Compound, Symmetry, Functional, Calculated band gap [eV]
Al2Ni, "I4/mmm, No. 139", HSE03, 0.00